DFT results

the reaction SiCH2CHCH2* → CH2CHCH2* + Si* on Ni/Si-terminated NiSi(111) / optB88-vdW//rev-vdW-DF2 (remark: the same calculation in rev-vdW-DF2 missed its lab check; a pose that displaces a surface atom is lower) / activation energy from the adsorbed reactant: 0.19 eV
monoclinic (P21/c) ZrO2 with Sc on 6.25% of the cation sites and F on 3.12% of the anion sites, stress-free, one quasi-random Zr30Sc2O62F2 cell / r²SCAN+rVV10 / mean static relative permittivity at constant strain: 19.2 / lowest principal static dielectric constant at constant strain: 16.0 / intermediate principal static dielectric constant at constant strain: 20.2 / highest principal component of the static clamped-strain permittivity: 21.4
Re(0001) with 3.8 F/nm² on the terrace, etch step *ReF3 + *F → ReF4(g) (the Re is an adatom, and takes F from the terrace), periodic surface cell, 1.05 nm² in area / rev-vdW-DF2//r²SCAN+rVV10 (remark: not checked against measurements; the open-shell product is less sure; the path was followed in a higher electronic state) / desorption energy of the volatile product: 3.73 eV
amorphous InGaZnO₄ generated with a cooling rate of 3 K/ps, In atom (neighbours O at 2.10, 2.11, 2.16, 2.19 and 2.25 Å; nearest metal Zn at 3.18 Å; 3.46 Å from the defect) at an O vacancy (charge +1; the missing O was bonded to 3 Ga; nearest metals Ga at 1.9 Å, Ga at 1.9 Å, Ga at 2.2 Å, Ga at 2.9 Å and Zn at 3.4 Å) / r²SCAN (remark: not checked against measurements; a learned potential made the glass; this method's Ga and In couplings were 30 to 70% too small in two measured radicals; the isotropic part lacks core polarization; this form is never the stable one in HSE06) / isotropic part of the ¹¹⁵In hyperfine tensor: -25.4 MHz / ¹¹⁵In hyperfine coupling tensor principal component (smallest in magnitude): -24.8 MHz / ¹¹⁵In A-tensor principal value (middle by absolute value): -25.1 MHz / A_max(¹¹⁵In) (hyperfine principal value of largest magnitude): -26.2 MHz
hydroxylated α-quartz SiO₂(0001) (9.7 geminal OH/nm²), N atom (in C11H25HfN3; bonded to 2 C and Hf) of reacted HfCp(NMe2)3 (turned into C11H25HfN3 (with H2 from the slab, on O)), θ = 0.70 nm⁻² / r²SCAN ΔSCF on r²SCAN+rVV10 geometries (remark: not checked against measurements; other products may be lower) / N 1s binding energy shift vs. N bound to 2 C and Hf in HfCp(NMe2)3 vapor: 0.97 eV / initial-state term of the nitrogen 1s core-level shift (CLS), taking nitrogen bonded to 2 C and Hf in an isolated (C₅H₅)Hf[N(CH₃)₂]₃ molecule as zero: 1.62 eV / final-state contribution to the N 1s core-level shift relative to N bonded to 2 C and Hf in gas-phase HfCp(NMe2)3: -0.65 eV
gaseous GeF2(NH2), name: amidodifluorogermanium / ωB97X-D3(BJ) / net Hirshfeld charge on the Ge atom: 0.51 e / q_Hirshfeld per F atom: -0.24 e / Hirshfeld charge on the NH2 ligand: -0.03 e / Hirshfeld atomic spin population of germanium: 0.62 / spin population (Hirshfeld) of each fluorine atom: 0.08 / spin population of the amido fragment from Hirshfeld analysis: 0.22
diamond cubic Si, substitutional As neighboring a F interstitial defect (As_Si–Fᵢ), charge 0, atom: F with 1 Si at 1.78 Å, part of the defect / PBEsol ΔSCF on r²SCAN geometries (remark: such values missed their lab check, which had only other elements; one k-point can split like atoms by about 0.3 eV) / F 1s BE shift referenced to the F_i defect with charge +1: -3.35 eV
organosilicate glass (SiCOH) with one methyl group to each Si (modelled as Si22C22O33H66), reaction Si-CH3 + HF → Si-F + CH4 of one molecule with one Si-CH3 bond, at one 1.84 Å bond picked as typical, with the attacked Si bonded to 3 O and 1 C, and the leaving C to 3 H and 1 Si at angles of 109°, 111° and 113° to the bond / r²SCAN on r²SCAN+rVV10 geometries (remark: not checked against measurements; the glass is a bond-switching model) / pre-reaction complex (PRC) formation energy from the free gas molecule and the empty glass host: -0.33 eV
gas-phase reaction [AlH2Et]2 → 2 AlH2Et / a collision-limit estimate on r²SCAN-D4//PBE0-D3(BJ) (remark: not checked against measurements) / upper-limit estimate of log10(k∞ / s⁻¹) at T = 200 °C: 2.1 / upper-limit estimate of log10(k∞ / s⁻¹) at T = 300 °C: 5.2 / upper-limit estimate of log10(k∞ / s⁻¹) at T = 400 °C: 7.4
gas-phase dissociative electron attachment e⁻ + B(allyl)Cl2 → B(allyl)Cl + Cl⁻ / ωB97M-V//ωB97X-D3(BJ) (remark: not checked against measurements) / reaction threshold energy from thermochemistry at 0 K: 0.95 eV
baddeleyite (ZrO₂), native O interstitial neighboring a native O interstitial (Oᵢ–Oᵢ), charge +1, spin 1/2, about C1 symmetry, nucleus: O with 1 O at 1.45 Å and 3 Zr at 2.14 to 2.37 Å, part of the defect, 3.83 Å from the atom with the most spin / HSE / isotropic part of the ¹⁷O hyperfine tensor: 0.63 MHz / ¹⁷O axial hyperfine parameter b with A∥ = a + 2b: -0.16 MHz / ¹⁷O nuclear quadrupole coupling e²Qq/h: -17.4 MHz / η: 0.20 / integrated spin magnetization in the atom's Voronoi volume: -0.001 electrons / PAW-sphere p spin population of the atom: -0.001 electrons
beta-Ga₂O₃ [C2/m], migration of the Be_Ga–V_Ga pair, path: the lowest for long-range travel along one line, charge -4 / r²SCAN (remark: the pair may not be bound; a rival form or path lies close; not checked against measurements) / lowest eigenvalue of the saddle-point elastic dipole tensor relative to the orientation-averaged ground state (positive for lattice expansion): -3.7 eV / ΔP2 (ΔP1 ≤ ΔP2 ≤ ΔP3), principal values of the saddle-point elastic dipole minus the orientation-averaged ground-state dipole, positive = expansive: 2.0 eV / highest principal value of the activation elastic dipole tensor (saddle point minus orientation-averaged ground state, positive for expansion): 9.4 eV
wurtzite AlN, substitutional Si impurity at the N site (SiN), charge +1, spin 1, about Cs symmetry, nucleus: Al with 4 N at 1.86 to 1.93 Å, 4.7 Å from the atom with the most spin, mean of 2 alike / DD-PBE0 on HSE06 geometries (remark: the isotropic part lacks core polarization) / isotropic hyperfine parameter a for ²⁷Al: 5.66 MHz / ²⁷Al anisotropic hyperfine constant b (A∥ = a + 2b): 0.98 MHz
monoclinic HfO2 [P21/c], C on O's site next to interstitial H, charge +1, at a 3-fold site of O, C1 symmetry, local vibrational mode: the 3rd highest of 3, an asymmetric O-C-Hf stretch / r²SCAN (remark: its lab check passed, but had no case like this; may lie within the host's longitudinal optical band) / harmonic frequency: 844 cm-1 / harmonic LVM frequency with one ¹⁶O located 1.53 Å from the defect C replaced by ¹⁸O: 835 cm-1
corundum (Al₂O₃), substitutional C impurity at the Al site (CAl), q = +1, C relaxed off-site, no electron–phonon scattering, defect density 1e20 cm⁻³ / HSE06 (partly with r²SCAN force constants) + T-matrix and Boltzmann transport (remark: the same calculation in r2SCAN missed its lab check on dopants that give free carriers; the defect's scattering is probably a little low) / mode-averaged phonon-defect scattering rate at 2 THz with only the interatomic force constants (IFCs) perturbed: 1.7 ns⁻¹ / mode-averaged phonon-defect scattering rate at 3 THz with only the interatomic force constants (IFCs) perturbed: 8.4 ns⁻¹ / mode-averaged phonon-defect scattering rate at 4 THz with only the interatomic force constants (IFCs) perturbed: 29 ns⁻¹ / mode-averaged phonon-defect scattering rate at 6 THz with only the interatomic force constants (IFCs) perturbed: 210 ns⁻¹ / mode-averaged phonon-defect scattering rate at 8 THz with only the interatomic force constants (IFCs) perturbed: 200 ns⁻¹ / mode-averaged phonon-defect scattering rate at 12 THz with only the interatomic force constants (IFCs) perturbed: 220 ns⁻¹
periclase (MgO), substitutional N impurity at the O site neighboring a H interstitial defect (N_O–Hᵢ), most stable geometry for each charge state / r²SCAN (remark: not checked against measurements) / relaxation volume ΔV_rel of the 0 charge state: 5.3 Å³ / biaxial strain coefficient of the formation energy, (001) plane, tensile strain positive, charge state q = 0: -77 meV/% / lowest slope of formation energy vs. tensile strain among defect orientations, uniaxial stress along [110], charge 0: -55 meV/% / strain derivative of the defect formation energy for uniaxial stress along [110] (tensile strain positive), charge state 0, maximum over defect orientations: -18 meV/%
SiH₃F on the (110) surface of molybdenum / detailed balance with unit sticking on RPBE//rev-vdW-DF2 (remark: the same calculation in rev-vdW-DF2 missed its lab check on binding energies) / log10(k_des/s⁻¹) at 200 °C: -3.3 / log10(k_des/s⁻¹) at 300 °C: 0.1 / log10(k_des/s⁻¹) at 400 °C: 2.5
clean NiAl(110), C atom (bonded to O and Ni; one of 2 alike) of intact adsorbed Ni(CO)4, θ = 1.08 nm⁻² / RPBE ΔSCF on r²SCAN+rVV10 geometries (remark: its lab check passed, but had no case like this; partly dissociated, with a bond stretched by over 18%; at best metastable, as a reacted form is lower) / EB(C 1s) (EF = 0, calibrated to one experimental line): 286.27 eV
wurtzite AlN alloyed with Ca and Ta at 16.7% and 8.33% of the cation sites, respectively, zero stress, single Al₃₆Ca₈Ta₄N₄₈ SQS, monodomain state / LDA (remark: not checked against measurements) / piezoelectric coefficient e33: 1.87 C m⁻² / piezoelectric coefficient e31: -0.58 C m⁻² / piezoelectric coefficient e15: -0.43 C m⁻² / e31,f: -1.52 C m⁻²
MgAl2O4 spinel [Fd-3m], Hf on Mg's site / r²SCAN / closest hafnium–oxygen distance, charge state +1: 1.93 Å / displacement of Hf from the lattice site in charge state +1: 0.25 Å / closest hafnium–oxygen distance, charge state 0: 1.93 Å / displacement of Hf from the lattice site in charge state 0: 0.32 Å
polar orthorhombic (Pca21) HfO2 with Gd on 3.12% of the cation sites and F on 1.56% of the anion sites, stress-free, one quasi-random Hf31GdO63F cell, single domain, axis 1 the long one and 3 along the polarization as counted from fluorite / LDA (remark: not checked against measurements) / stiffness tensor element c11: 421 GPa / stiffness tensor element c22: 412 GPa / stiffness tensor element c33: 396 GPa / stiffness tensor element c23: 140 GPa / stiffness tensor element c13: 134 GPa / stiffness tensor element c12: 171 GPa
gas-phase reaction Si(CH3)3(NHSi(CH3)3) + SiF(OH)(OSiH3)2 → Si(CH3)3(OSiF(OSiH3)2) + Si(CH3)3(NH2), second reactant: a molecular model of a silanol beside a fluoride; surface modeled: silica / transition-state theory with Eckart tunneling on r²SCAN-D4//ωB97X-D3(BJ) (remark: not checked against measurements) / decadic logarithm of the reaction rate constant in cm³ per molecule per second at 100 °C in the high-pressure limit: -25.7 / decadic logarithm of the reaction rate constant in cm³ per molecule per second at 200 °C in the high-pressure limit: -24.2 / decadic logarithm of the reaction rate constant in cm³ per molecule per second at 300 °C in the high-pressure limit: -23.2 / decadic logarithm of the reaction rate constant in cm³ per molecule per second at 400 °C in the high-pressure limit: -22.5
dissociation of adsorbed SiH₃OC(CH₃)(CHC(CH₃)(O)) into acac* and SiH₃* on Ir(211), acac: acetylacetonate / harmonic transition-state theory on RPBE//rev-vdW-DF2 (remark: a lower, chelated state may have been missed; the path may rise further; the barrier may be far too high, as the path may not begin at the reactant's lowest pose; it probably has a faster way to split; only an estimate, as no saddle converged; a reactant or product has no intact minimum; further bonds break past the saddle) / log10 of the rate constant of the forward reaction in s⁻¹ at 200 °C: 9.2 / log10 of the rate constant of the forward reaction in s⁻¹ at 300 °C: 9.8 / log10 of the rate constant of the forward reaction in s⁻¹ at 400 °C: 10.3
amorphous In-Ga oxide (In:Ga = 3:1), Ga atom (bonded to 4 O; 3.76 Å from the defect) (the lower in coupling of 2 such) at interstitial H (charge -1; as H on metal; nearest metals In at 1.9 Å, In at 2.0 Å, In at 3.2 Å, In at 3.4 Å and In at 3.5 Å) / r²SCAN (remark: such values missed their lab check; a learned potential made the glass; usually not the lowest form at this charge) / ⁷¹Ga quadrupolar coupling constant C_Q: 13.7 MHz / quadrupole asymmetry parameter η: 0.19
wurtzite GaN, N antisite on the Ga site (NGa), charge 0, atom: N with 3 N at 1.55 Å, part of the defect / PBEsol ΔSCF on r²SCAN geometries (remark: such values missed their lab check) / N 1s core-electron binding energy shift (ΔCEBE) relative to the pristine lattice: 3.55 eV
amorphous In-Ga-O with In:Ga = 1:1, O atom (bonded to 1 In and 2 Ga; 3.98 Å from the defect) at an O vacancy holding one H (charge +1; as H on metal; the missing O was bonded to 3 In; nearest metals In at 2.0 Å, In at 2.1 Å, In at 2.5 Å, Ga at 3.2 Å and In at 3.5 Å) / r²SCAN (remark: such values missed their lab check; a learned potential made the glass) / ¹⁷O C_Q: 6.23 MHz / quadrupole asymmetry parameter η: 0.34
the gas-phase reaction CH3CH2OH + Si(OH)3(Si(OH)3) → SiH(OH)3 + Si(OH)3(OCH2CH3), second reactant: a molecular model of an oxygen vacancy, which is an Si-Si bond; surface modeled: silica / PW6B95-D3(BJ)//ωB97X-D3(BJ) (remark: not checked against measurements) / ΔH‡(298 K) relative to separated reactants on the singlet surface: 92.2 kJ mol⁻¹
polar orthorhombic (Pca21) Hf0.5Zr0.5O2 with Ce on 6.25% of the cation sites, clamped to the polar phase's (001) plane at -3% biaxial strain, in its own lowest orientation, one quasi-random Hf15Zr15Ce2O64 cell / LDA (remark: not checked against measurements) / calculated band gap (counting any defect levels): 2.25 eV
bare rutile TiO2(110), ligand transfer O* + Hacac → O-H* + acac*, which hands acac to a top Ti atom (originally bonded to 5 O), 1.15 nm² cell / ωB97M-V//r²SCAN+rVV10 (remark: not checked against measurements; sensitive to the slab's thickness) / intrinsic barrier from the adsorbed state: 0.33 eV / apparent activation barrier relative to the separated reactants: -1.45 eV / reverse barrier: 0.95 eV / Ea,overall (largest rise from any state to a later one): 0.33 eV
Sr–Xe pair (neutral atoms, isolated), Sr → Xe (at rest), vs. E_lab, classical scattering on the repulsive part of V(r), lowest state found / scalar-relativistic r²SCAN (remark: not checked against measurements) / Sn at 167 eV: 497 eV Å² / Sn at 500 eV: 874 eV Å² / Sn at 1667 eV: 1530 eV Å² / Sn at 5002 eV: 2420 eV Å²
4H-SiC, substitutional Al impurity at the Si site neighboring a H interstitial defect (Al_Si–Hᵢ), most stable geometry for each charge state / r²SCAN (remark: not checked against measurements) / relaxation volume ΔV_rel of the 0 charge state: 6.6 Å³ / biaxial strain coefficient of the formation energy, (001) plane, tensile strain positive, charge state q = 0: -162 meV/% / lowest slope of formation energy vs. tensile strain among defect orientations, uniaxial stress along [100], charge 0: -72 meV/% / strain derivative of the defect formation energy for uniaxial stress along [100] (tensile strain positive), charge state 0, maximum over defect orientations: -61 meV/%
F-transfer step from adsorbed CF₃C(O)CC(CF₃)O to the Cu(111) surface, CF₃C(O)CC(CF₃)O* → CF₂C(O)CC(CF₃)O* + F* / rev-vdW-DF2 (remark: this method missed its lab check) / activation energy from the adsorbed reactant: 0.94 eV